Calculated properties

When Co₂NbTi₅Zr₂ in P4/mbm, tetragonal is calculated with r2SCAN, the net spin moment is 0.00 μ_B/atom. When CrCs₃S₃ in Cmce, orthorhombic is calculated with r2SCAN+rVV10, the volume per atom is 33.7 Å3/atom. We ran r2SCAN on In₂RhZr₆ in P6̄2m, hexagonal and found that its 4d-projected electron count per Zr site in the occupied bands is 3.0, its occupied Zr 4d band center relative to the Fermi level is -1.49 eV, its 4d-projected electron count per Rh site in the occupied bands is 8.2, its occupied Rh 4d band center relative to the Fermi level is -3.33 eV, its 5s-projected electron count per In site in the occupied bands is 1.2 and its occupied In 5s band center relative to the Fermi level is -5.87 eV. When Sr4AuZn in P4/mmm is calculated with r2SCAN, the volume per atom is 36.6 Å3/atom.